Calculated properties

formula	space group	case	theory	result
perovskite YTiO3	Pnma	neutral O vacancy, O-rich	HSE06	E_form 6.31 eV
GaLiPo2	I-42d	-	G0W0 with spin-orbit coupling	theoretical electronic band gap 0.88 eV
Hf3CS3	P21/m	-	r²SCAN	ΔE_f -1.61 eV per atom
SnZr3C	Cmcm	-	r²SCAN	net spin moment 0.00 μ_B/atom